| Compound | Space group | Case | Theory | Remark | Result |
|---|---|---|---|---|---|
| trigonal Mo2V2STe7 | P3m1 | ε_[0001] = +1%, uniaxial | r2SCAN+D3(BJ) | - | net magnetic moment μ 0.17 μB/atom |
| tetragonal Hf5ZrRh4 | P4/mmm | - | PET-OMat-S (machine-learned potential) | - | arithmetic mean of the Voigt and Reuss shear moduli 39.10 GPa; VRH-averaged elastic modulus E 107.9 GPa; elastic stiffness coefficient c11 185.6 GPa; elastic stiffness coefficient c12 159.7 GPa; elastic stiffness coefficient c13 113.1 GPa; elastic stiffness coefficient c33 202.7 GPa |
| Ba2Sc2O5 | Pbam | at 8 GPa | DFT-r2SCAN | - | volume 14.7 Å^3/atom |
| tetragonal NiNb2O6 | P-42_1m | - | PBEsol+DMFT | - | max. long-lived d moment (PM state) 1.856 μ_B; largest unscreened (instantaneous) d-shell local moment 1.902 μ_B |
| Ir2AgCuAl6 | P3m1 | - | DFT-r2SCAN | - | volume 15.8 Å^3/atom |
| tetragonal Y2SeO6 | I-42m | -3% equibiaxial strain in (110) | DFT-PBEsol | - | electron band mass 0.74 m₀ |
| Sn2GePb | I-42d | - | rSCAN | doubtful: it includes the strain energy of another functional's geometry | heat of formation 0.10 eV per atom |
| cubic VSi | P2_13 | - | MACE-MPA-0 (machine-learned potential) | - | heat of formation -0.43 eV per atom |
| Pd3S | Cmcm | -1% biaxial strain in the (010) plane | DFT-r2SCAN | - | d_max from Pd to its first coordination shell 2.378 Å; strain component in the direction normal to (010) 0.955 % |
| monoclinic SnSi3O8 | C2 | +3% equibiaxial strain in (001) | DFT-PBEsol | - | volume 16.6 Å^3/atom |
| tetragonal Cr3Pd4 | I4/mmm | - | PET-OMat-S (machine-learned potential) | - | heat of formation 0.06 eV per atom |
| orthorhombic MgCdZnHgSe4 | Pmm2 | - | PET-OMAD-S (machine-learned potential) | - | volume 26.3 Å^3/atom |
| NaAu3ZrTe4 | P-42m | -3.6% biaxial strain in the (100) plane, other dimensions held | DFT-PBEsol | - | ΔE vs. the undeformed cell 29.37 meV/atom; average in-plane normal stress (+ tensile, − compressive) -4.839 GPa |
| rhombohedral NaHgF3 | R3c | - | DFT-PBEsol | doubtful | hole effective mass m_h* harmonically averaged over directions 2.320 m₀ |
| monoclinic Ba4Se3 | C2/m | in the Sr4Se3 lattice | DFT-HSE06 | - | mean density of states in a window of roughly ±0.2 eV centred on E_F 0.466 states/eV per atom |
| rhombohedral NaLiGeTeO6 | R3 | - | GLLB-SC | - | computed bandgap 6.16 eV |
| double perovskite Ba2ZnMoO6 | - | - | MACE-MPA-0 (machine-learned potential) | - | volume 13.9 Å^3/atom |
| rhombohedral TiVN2 | R-3m | - | PET-OMat-S (machine-learned potential) | - | volume 9.2 Å^3/atom |
| tetragonal Nb3MoC4 | I4/mmm | - | DFT-PBEsol | - | K_0 330 GPa |
| orthorhombic Ga2STe2 | Imm2 | - | DFT-r2SCAN | - | K_0 27 GPa |
| triclinic C8H8OS2 | P-1 | +0.5% equibiaxial strain in (001) | r2SCAN+D3(BJ)-ATM | - | electron band mass 4.92 m₀ |
| LaY3Si4 | Cm | Cm order with 44% unlike pairs | PET-OMAD-S (machine-learned potential) | - | heat of formation -0.85 eV per atom |
| tetragonal Zr3Pd4As4 | I-42m | in the Zr3Pd4Sb4 lattice | DFT-r2SCAN | - | computed bandgap 0.63 eV |
| octafluoronaphthalene (C10F8) | - | - | HSE06+D3(BJ) | doubtful: the k-points may have missed a band edge, or a crossing of bands | electron band mass 8.29 m₀ |